First-principles data

When ZnCdHgO₃ (space group C2/m) is calculated with MACE-MPA-0 (machine-learned potential) (remark: doubtful: the cell and its end members may not have kept one structure), the energy of mixing from Cd2HgO3 and Zn2HgO3 in the R-3m structure is 27.57 meV/atom.